Simulation summary

HSE06 on r²SCAN geometries run on indium zinc oxide (amorphous, 1 In per 1 Zn), O atom (bonded to 3 In and 1 Zn at 2.15 to 2.20 Å), quenched, defect-free, sample ID 6 (remark: such values missed their lab check; a learned potential made the glass; the sign means little, as η is near 1) finished: quadrupole coupling C_Q of ¹⁷O = -3.66 MHz